DFT results

Within optB86b-vdW, a (10-10)-oriented hexagonal zirconium monoxide surface (16.7 Å slab) is found to have a work function φ of 3.77 eV.
Tantalum substituting for tungsten (Ta(W)) (next to 9 Al and 3 Cu) in W2AgCuAl8 (P312) (sublattice concentration 1/6) was studied in r2SCAN, where its lattice constant a equals 4.954 Å, its unit-cell parameter c equals 8.619 Å, its average of the 12 shortest interatomic distances from the doping site equals 2.803 Å and its lattice volume change on a per-atom basis equals 0.640 %.
Arsenic substituting for tin (As(Sn)) (site 3 of 4) in MgLa2Sn9 (P4/mmm) (sublattice concentration 1/18) was studied in HSE12s, where its density of states within about 0.4 eV of the Fermi energy equals 0.450 states/eV per atom.
a (010)-oriented Ru3Pt2Ag surface (Cm) (8.1 Å slab) was studied in HSE06 (remark: doubtful: it includes the strain energy of another functional's geometry), where its γ_surf equals 2.22 J m⁻².